{"formula": "RuAl", "sg": "Pm-3m", "case": "free-standing 0.63 nm thick (110) film, 3 atomic layers, with 7.9 N atoms/nm² adsorbed in an ordered layer on the top face, 300 K, current along [001], by projection on atomic spheres", "xc": "r²SCAN", "ballistic conductance fraction on the N adatoms [%]": 10.2, "relative contribution of atomic layer 1 from the top (aluminum and ruthenium) to the ballistic conductance [%]": 25.2, "relative contribution of atomic layer 2 from the top (aluminum and ruthenium) to the ballistic conductance [%]": 26.5, "relative contribution of atomic layer 3 from the top (aluminum and ruthenium) to the ballistic conductance [%]": 38.1}
{"formula": "zinc blende AlN with Yb on 16.7% of the cation sites", "case": "stress-free, one quasi-random Al40Yb8N48 cell", "xc": "DFT-LDA", "remark": "not checked against measurements", "unit-cell dimension a [Å]": 4.463}
{"formula": "the gas-phase reaction Ru(PF3)5 → Ru(PF3)4 + PF3", "xc": "r2SCAN-D4//PBE0-D3(BJ)", "remark": "this method missed its lab check", "enthalpy of bond dissociation at 298 K [kJ/mol]": 184.5}
{"formula": "Ca+Hf co-substituted rocksalt AlN (cation-site fractions: 25% Ca, 25% Hf)", "case": "zero stress, one Al₂₄Ca₁₂Hf₁₂N₄₈ special quasirandom structure (SQS)", "xc": "r2SCAN+rVV10", "Bader charge of Al (average) [e]": 2.49, "Bader charge of Hf (average) [e]": 2.39, "Bader charge of Ca (average) [e]": 1.41, "Bader charge of N (average) [e]": -2.19}
{"formula": "the gas-phase dissociation Te(SiH3) → Te + SiH3", "xc": "r2SCAN-D4//ωB97X-D3(BJ)", "remark": "not checked against measurements", "BDE at 0 K [eV]": 2.60}
{"formula": "atomic F adsorbed on Ir(111) precovered with 3.9 C per nm²", "case": "1.03 nm² cell", "xc": "r2SCAN+rVV10//rev-vdW-DF2", "remark": "the same calculation in rev-vdW-DF2 missed its lab check on clean surfaces; the search may have missed a lower arrangement of the layer", "surface binding energy of the adsorbate, Eb (negative if bound) [eV]": -3.47, "shift in adsorption energy vs. the clean surface (positive if weaker) [eV]": 0.04}
{"formula": "cluster of 6 Nb atoms on Ru(0001)", "case": "no chemical reaction with the support", "xc": "GGA-PBEsol", "remark": "the same calculation in r2SCAN+rVV10 missed its lab check; a larger cell may hold a lower, longer shape", "energy of the heaped or upright form less the flat-lying form [eV]": 1.45}
{"formula": "heavily aluminum-doped In₂O₃ (Ia-3) with 6.25% indium-site substitution (1.9×10²¹ cm⁻³)", "case": "uncharged dopants in a regular array, each next to 6 oxygen atoms, r2SCAN lattice as before doping, point symmetry -3 at the dopant, SOC ignored", "xc": "LAK on r2SCAN geometries", "remark": "not checked against measurements; another form is close in energy, and other methods may prefer it", "zone-folding-corrected conduction-band group velocity relative to the undoped band's, at the Fermi level that one electron per dopant would give": 0.97, "spectral weight of the unfolded conduction band at the level corresponding to one electron per dopant [%]": 97, "Al character of the conduction band at the Fermi level corresponding to one electron per dopant [%]": 0.8, "site-projected conduction-band weight (replaced atom, before doping, at the level reached with one electron per dopant) [%]": 3.5}
{"formula": "Al7BN8", "sg": "Cm", "case": "C on N's site, an ordered alloy, on the 2a site with 1 B + 3 Al neighbours at a mean 1.83 Å, with the pure elements as reservoirs", "xc": "HSE", "remark": "not checked against measurements", "defect formation energy at mid-gap [eV]": 3.66, "stable charge state q at midgap EF [e]": -1, "formation energy at the VBM for charge state +3 [eV]": 1.30, "formation energy at the VBM for charge state +2 [eV]": 1.99, "formation energy at the VBM for charge state +1 [eV]": 3.15, "formation energy at the VBM for charge state 0 [eV]": 4.58}
{"formula": "loss of one H atom from adsorbed Mo(CH₂CHCH₂) to the Mo(111) surface, leaving Mo(CH₂CCH₂)* and H*", "xc": "harmonic transition-state theory on r2SCAN+rVV10//rev-vdW-DF2", "remark": "the same calculation in rev-vdW-DF2 missed its lab check on barriers", "lg(k_fwd/s⁻¹) at 200 °C": 5.5, "lg(k_fwd/s⁻¹) at 300 °C": 6.7, "lg(k_fwd/s⁻¹) at 400 °C": 7.6, "log₁₀(k_−1/s⁻¹), reverse step, per site with θ = 1 for each reacting adsorbate, T = 300 °C": 4.7}
{"formula": "gas-phase dissociation Zn(iPr)⁺ → Zn + iPr⁺", "xc": "ωB97M-V//ωB97X-D3(BJ)", "remark": "not checked against measurements", "dissociation energy D_0 [eV]": 0.74}
{"formula": "Cl replacing Si at the coincidence heterointerface of the tetragonal polymorph of MoSi₂, (110) face, and the N-terminated (111) face of TiN", "case": "substitutional at the most loosely packed Si site, 0.71 nm² per solute, 4:9 supercell matching, rotation 0.1°, in-plane strain in TiN of 0.9% and 0.6%", "xc": "r²SCAN", "remark": "not checked against measurements; an idealized interface, with no sites tried inside the TiN", "impurity segregation energy with respect to a substitutional lattice site in bulk MoSi₂ (negative if bound) [eV]": -3.13}
{"formula": "a-InGaZnO (In:Ga:Zn = 1:3:2)", "case": "O atom (bonded to 1 In and 2 Ga at 1.82 to 2.14 Å) (the higher in coupling of 2 such), defect-free, melt-quenched sample 4", "xc": "r²SCAN", "remark": "such values missed their lab check; a learned potential made the glass", "C_Q(¹⁷O) [MHz]": 5.18, "quadrupolar asymmetry": 0.24}
{"formula": "bare Ru(0001) versus methylated amorphous SiO2 (a model of SiOCH), with 2.8 Si-CH3 and 1.4 OH per nm²", "case": "initial uptake of tricarbonyl(trimethylenemethane)ruthenium after the inhibitor bis(dimethylamino)dimethylsilane (100 Pa; a full layer wherever it stays), precursor at 10 Pa", "xc": "transition-state theory on optB88-vdW//r2SCAN+rVV10 (no better than guessing on published processes)", "remark": "r2SCAN+rVV10 missed its lab check on sticking probabilities; first steps on ideal surfaces, not a film's selectivity; one patch of a glass that a learned potential made; the limits are for a further step that takes 1 s or no time; the slab may have a lower form; this approach missed its lab check on selectivity; uptake on Ru(0001) may be too high; uptake on SiOCH may be too high", "lower bound on the uptake rate on Ru(0001) relative to that on SiOCH at 150 °C, as log10": 5.3, "lower bound on the uptake rate on Ru(0001) relative to that on SiOCH at 250 °C, as log10": 4.2, "lower bound on the uptake rate on Ru(0001) relative to that on SiOCH at 350 °C, as log10": 3.4, "upper limit of log10 of the uptake rate on Ru(0001) over that on SiOCH at 150 °C": 7.6, "upper limit of log10 of the uptake rate on Ru(0001) over that on SiOCH at 250 °C": 6.0, "upper limit of log10 of the uptake rate on Ru(0001) over that on SiOCH at 350 °C": 5.0}
{"formula": "monoclinic HfO₂", "sg": "P2₁/c, #14", "case": "C_O center, on O bonded to 3 Hf at 2.08 Å on average, magnetization 1 μB per cell at charge +5 and 0 μB per cell at charge +4", "xc": "DD-r2SCAN", "remark": "it has rearranged away from the named sites; one charge is never the lowest (negative U); from an extrapolated curve; such values missed their lab check", "reorganization energy in charge state +5, from the optimized geometry of charge state +4 [eV]": 2.64}
{"formula": "loss of one H atom from adsorbed CCHCHCHCHO to the Ni(111) surface, leaving CCHCHCHCO* and H*", "xc": "r2SCAN+rVV10//rev-vdW-DF2", "remark": "not checked against measurements", "reaction energy for separately adsorbed reactants and products [eV]": -0.20}
{"formula": "pristine TiN(100) against an amorphous SiO₂ surface carrying 4.1 OH groups per nm²", "case": "initial uptake of tricarbonyl(trimethylenemethane)ruthenium after the inhibitor N,N-dimethylaniline (100 Pa; a layer with a one-molecule gap in each cell wherever it stays), P_prec = 10 Pa", "xc": "transition-state theory on optB88-vdW//r2SCAN+rVV10 (no better than guessing on published processes)", "remark": "r2SCAN+rVV10 missed its lab check on sticking probabilities; first steps on ideal surfaces, not a film's selectivity; one patch of a glass that a learned potential made; the limits are for a further step that takes 1 s or no time; the reference surface relaxed to a lower form; the slab has a lower form; this approach missed its lab check on selectivity", "lower limit of log10 of the uptake rate on TiN(100) over that on SiO₂ at 150 °C": 2.8, "lower limit of log10 of the uptake rate on TiN(100) over that on SiO₂ at 250 °C": -0.2, "lower limit of log10 of the uptake rate on TiN(100) over that on SiO₂ at 350 °C": -2.0, "upper limit of the common logarithm of the ratio of the uptake rate on the (100) surface of TiN to that on SiO₂ at 150 °C": 4.6, "upper limit of the common logarithm of the ratio of the uptake rate on the (100) surface of TiN to that on SiO₂ at 250 °C": 6.3, "upper limit of the common logarithm of the ratio of the uptake rate on the (100) surface of TiN to that on SiO₂ at 350 °C": 7.2}
{"formula": "gaseous Mo(O)H2", "case": "name: dihydridooxomolybdenum", "xc": "B2GP-PLYP-D3(BJ)//ωB97X-D3(BJ)", "remark": "not checked against measurements; a ground state's spin is unsure", "EA (adiabatic) [eV]": 1.31, "vertical photodetachment energy of the anion [eV]": 1.31}
{"formula": "the gas-phase reaction S(OH) → S + OH", "xc": "a collision-limit estimate on r2SCAN-D4//PBE0-D3(BJ)", "remark": "not checked against measurements", "log10 of an upper bound on the high-pressure rate constant in s⁻¹ at 200 °C": -19.7, "log10 of an upper bound on the high-pressure rate constant in s⁻¹ at 300 °C": -13.5, "log10 of an upper bound on the high-pressure rate constant in s⁻¹ at 400 °C": -9.1}
{"formula": "gaseous Zn(SiH3)⁻", "case": "singlet, anion of: (silyl)zinc", "xc": "ωB97X-D3(BJ)", "R_Zn–Si [Å]": 2.768}
{"formula": "removal of one neutral oxygen atom from RhOBr₂⁺ in vacuum to leave RhBr₂⁺", "xc": "ωB97M-V//ωB97X-D3(BJ)", "remark": "not checked against measurements; unsure, as CCSD(T) disagrees; a ground state's spin is unsure", "dissociation energy D_0 [eV]": 2.77}
{"formula": "a-InGaZnO (In:Ga:Zn = 2:2:1)", "case": "O atom (bonded to 3 In at 2.04 to 2.07 Å), defect-free, melt-quenched sample 6", "xc": "HSE06 on r2SCAN geometries", "remark": "such values missed their lab check; a learned potential made the glass", "C_Q(¹⁷O) [MHz]": 4.89}
{"formula": "NbC", "sg": "Fm-3m, #225", "case": "diffusion of interstitial Mo", "xc": "r²SCAN", "QTAIM charge of Mo in the ground-state configuration [e]": 0.76, "magnetic moment of Mo in the lowest-energy state [μ_B]": 0.0, "ground-state relaxation volume [Å3]": 25.6, "closest Mo-C contact in the lowest-energy structure [Å]": 1.98, "closest Mo-Nb contact in the lowest-energy structure [Å]": 2.22}
{"formula": "amorphous Al2O3 with 7.2 OH per nm²", "case": "reaction [CH3S]* + MoO2Cl2 → Cl* + [CH3S]MoO2Cl at a full inhibitor layer of methanethiol (bound by MeSH + OH* → CH3S* + H2O; 4.5 per nm²), 1.11 nm² cell, gas at 10 Pa", "xc": "transition-state theory on rev-vdW-DF2//r2SCAN+rVV10", "remark": "not checked against measurements; an unconfirmed saddle; one patch of a glass that a learned potential made; the slab has a lower form; with estimated vibrations", "log₁₀ of the net reaction rate per surface site (s⁻¹) at 250 °C, side reactions ignored": 0.8, "log₁₀ of the net reaction rate per surface site (s⁻¹) at 400 °C, side reactions ignored": 0.5, "log₁₀ of the net reaction rate per surface site (s⁻¹) at 550 °C, side reactions ignored": 0.4}
{"formula": "O at the coincidence interface of Ru(0001) with Ta-terminated WC-type TaN(0001)", "case": "one solute atom per 1.01 nm², matched at 16:13 surface cells, rotated by 13.9°, TaN strained by 2.2% and 2.2%", "xc": "r²SCAN", "remark": "this method missed its lab check; an idealized interface, with no sites tried inside the TaN; the host has moments that may be an artifact; the conductor would break within itself first", "solute-induced change in the work of separation per solute atom in the Rice-Wang model, solute on the TaN side after fracture (negative = embrittling) [eV]": -3.06, "solute-induced change in the work of separation per unit area, with the solute left on the TaN fracture surface [J/m²]": -0.48}
{"formula": "bare Cu(111)", "case": "inhibitor layer of ethanol (bound by EtOH → C2H5O* + ½ H2), 1.48 nm² cell", "xc": "optB88-vdW//r2SCAN+rVV10", "remark": "r2SCAN+rVV10 missed its lab check on layers' densities and losses", "stepwise reaction energy per added molecule for a coverage increase from 0 to 0.7 molecules/nm² [eV]": -0.41, "stepwise reaction energy per added molecule for a coverage increase from 0.7 to 1.3 molecules/nm² [eV]": -0.41, "stepwise reaction energy per added molecule for a coverage increase from 1.3 to 2 molecules/nm² [eV]": -0.42, "stepwise reaction energy per added molecule for a coverage increase from 2 to 2.7 molecules/nm² [eV]": -0.33, "stepwise reaction energy per added molecule for a coverage increase from 2.7 to 3.4 molecules/nm² [eV]": -0.30, "stepwise reaction energy per added molecule for a coverage increase from 3.4 to 4 molecules/nm² [eV]": -0.35}
{"formula": "excess oxygen atom in a-Ru₅₀Ta₅₀", "case": "in one cell, at the most stable site, with nearby atoms Ta 2.10, Ta 2.11, Ta 2.11, Ta 2.12, Ru 2.39 Å away, without zero-point energy", "xc": "RPBE on rescaled r2SCAN geometries", "remark": "not checked against measurements; a learned potential made the glass", "solution energy per atom at the most stable site relative to triplet O₂ gas [eV]": -2.68}
{"formula": "W", "sg": "Im-3m, #229", "case": "freestanding 3.02 nm thick membrane with (111) surface orientation, made, 33 monolayers, 300 K, transport along [10-1], projected onto atomic spheres", "xc": "r²SCAN", "proportion of conductance from surface states in the ballistic limit (weight within 5 Å of the surface exceeding 75%) [%]": 12}
{"formula": "(Al, Ta) co-doped monoclinic ZrO₂ (P21/c) with 12.5% Al and 12.5% Ta on the cation sites", "case": "zero stress, one Zr₂₄Al₄Ta₄O₆₄ special quasirandom structure (SQS)", "xc": "DFT-LDA", "remark": "not checked against measurements", "energy above the polar orthorhombic phase (Pca2_1) [meV per formula unit]": -52.2}
{"formula": "aqueous [WO(C2H2O3)(OH)2(H2O)]", "case": "distorted octahedral, singlet, ligand bound by 1 alcohol O and 1 carboxyl O; ligand, in any protonation state: glycolate", "xc": "B3LYP-D4/C-PCM with no outer waters", "highest ν_harm [cm⁻¹]": 3820}
{"formula": "(0001) face of bare cobalt", "case": "ordered monolayer of the carboxylic acid C3H6O2 (R-COOH → RCOO* + ½ H2, R = ethyl), molecular coverage 5.44 nm⁻², 2 per periodic cell", "xc": "rev-vdW-DF2", "remark": "not checked against measurements; uncertain by about 0.2 μB", "change in spin moment of the ferromagnetic slab upon adsorption [μB per molecule]": -0.1}
{"formula": "Ti₅Si₃", "sg": "P6₃/mcm, #193", "case": "at the r2SCAN equilibrium geometry", "xc": "HSE06 + Boltzmann transport with a constant relaxation time", "remark": "the same calculation in r2SCAN missed its lab check on Hall coefficients for a constant mean free path", "ordinary Hall effect (OHE) coefficient in a weak a-axis magnetic field at 295 K (negative for electrons) [×10⁻¹⁰ m³/C]": 1.65, "weak-field ordinary Hall constant at 295 K for a c-axis field (positive if hole-like) [×10⁻¹⁰ m³/C]": 9.38, "direction-averaged ordinary low-field Hall coefficient RH at 295 K (negative for electrons) [×10⁻¹⁰ m³/C]": 4.23}